crystal & symmetry & system & method & remark & energy of substitution [eV] \\
\hline
beta-indium monoselenide & - & substitutional S impurity at the Se site, 1 in 16 & PBE+rVV10L & doubtful: it includes the strain energy of another functional's geometry & -0.12 \\
N4 Sc3 Ti1 & #221 & substitutional Ga impurity at the Ti site, 1 in 4 & PBE & - & 4.20 \\
Cd1 Mg1 O3 Zn1 & #44 & substitutional Sb impurity at the Cd site, 1 in 5 & PBE+D3(BJ) & doubtful: it includes the strain energy of another functional's geometry & 1.54 \\
C1 Mo1 N1 Ta1 & #187 & substitutional O impurity at the N site, 1 in 8 & r2SCAN & doubtful: it includes the strain energy of another functional's geometry & -1.51 \\
Ge3Si5 & P1 & B substituting for Si (site 5 of 5), 1 in 20 & optB86b-vdW & doubtful: it includes the strain energy of another functional's geometry & 0.65 \\
alpha-quartz silica & - & substitutional Ga impurity at the Si site, 1 in 9 & PBE & - & 5.61 \\
Cu3 In2 O6 Sc1 & #12 & substitutional N impurity at the O site (site 1 of 2), 1 in 18 & r2SCAN & doubtful: it includes the strain energy of another functional's geometry & 4.19 \\
PbSnSSe & R3m & In substituting for Sn, 1 in 7 & PBE & doubtful & 0.13 \\
ordered Ge$_{1.5}$Si$_{1.5}$N$_{4}$ & #174 & substitutional S impurity at the N site (next to 3 Ge), 1 in 16 & WC & doubtful: it includes the strain energy of another functional's geometry & 3.39 \\
ordered Mg$_{0.5}$Zn$_{0.5}$O & #156 & substitutional In impurity at the Zn site, 1 in 9 & r2SCAN & - & 1.43 \\
PtPdTe4 & P-3m1 & Br substituting for Te (next to 3 Pt), 1 in 16 & r2SCAN & doubtful: it includes the strain energy of another functional's geometry & 0.39 \\
Ag8 K2 Se3 Te3 & #25 & substitutional Rb impurity at the K site (19-fold site), 1 in 4 & PBEsol & - & -0.03 \\
Hf2 N4 Ti1 Zr1 & #2 & substitutional O impurity at the N site (next to 3 Hf, 1 Ti and 2 Zr), 1 in 16 & PBEsol & - & -1.29 \\
ordered Zr$_{0.5}$Ti$_{0.5}$O$_{2}$ & #119 & substitutional Sb impurity at the Ti site, 1 in 5 & PBEsol & doubtful: it includes the strain energy of another functional's geometry & 6.83 \\
ordered Ga$_{0.5}$Al$_{0.5}$P & #115 & substitutional Cd impurity at the Al site, 1 in 8 & PBE & doubtful & 1.96 \\
As4 Mg1 Rh6 & #187 & substitutional Pt impurity at the Rh site (4-fold site), 1 in 18 & PET-OMat-S (machine-learned potential) & - & 0.36 \\
SrPt2 & Fd-3m & Ta substituting for Sr, 1 in 8 & rev-vdW-DF2 & doubtful: it includes the strain energy of another functional's geometry & 3.32 \\
CsCl-type SiCo & - & substitutional Li impurity at the Co site, 1 in 16 & PBE & - & 1.01 \\
Ni2 S2 Tl1 & #139 & substitutional Sn impurity at the Ni site, 1 in 10 & PBEsol & - & 1.48 \\
ZrSnSe4 & P2/m & P substituting for Se (next to 2 Sn and 1 Zr), 1 in 16 & r2SCAN & doubtful: it includes the strain energy of another functional's geometry & 1.91 \\
PdSe2 & Pa-3 & P substituting for Se, 1 in 16 & PET-OMAD-S (machine-learned potential) & - & -0.16 \\
Ag2 Nb4 O11 & #161 & substitutional N impurity at the O site (site 5 of 5), 1 in 22 & r2SCAN & - & 5.02 \\
Nb1 S8 Ta1 W2 & - & substitutional I impurity at the S site (next to 1 Nb, 1 Ta and 1 W) in a sheet, 1 in 24 & PET-OMAD-S (machine-learned potential) & - & 0.61 \\
Ca1 O6 Sr1 Ti2 & #121 & substitutional Na impurity at the Sr site, 1 in 4 & r²SCAN+D3(BJ) & - & 5.18 \\
titanium carbide & #194 & substitutional B impurity at the C site, 1 in 16 & PET-OMat-S (machine-learned potential) & - & 1.67 \\
Al1 Ga1 In2 O6 & #187 & substitutional Sn impurity at the In site, 1 in 6 & MACE-MPA-0 (machine-learned potential) & - & 0.33 \\
zinc tin phosphide & #115 & substitutional Si impurity at the P site, 1 in 16 & PBEsol+D3(BJ) & doubtful: it includes the strain energy of another functional's geometry & 1.35 \\
C2 Hf3 N2 Ti1 & #99 & substitutional Se impurity at the N site (next to 2 Hf and 4 Ti), 1 in 8 & SevenNet-0 (machine-learned potential) & - & 2.72 \\
Au1 Ba1 La1 Si3 & #38 & substitutional Bi impurity at the Si site (site 1 of 6), 1 in 12 & LDA & - & 0.30 \\
Al2 Co1 Rh1 & #123 & substitutional Ni impurity at the Rh site, 1 in 8 & PBE & - & 0.94 \\
Bi4 Ge1 Te7 & #164 & substitutional I impurity at the Te site (site 2 of 4), 1 in 21 & rev-vdW-DF2 & doubtful & -0.02 \\
S2 Se1 Ti3 & #187 & substitutional Hf impurity at the Ti site (next to 3 S and 3 Se), 1 in 12 & PBE & - & 0.04 \\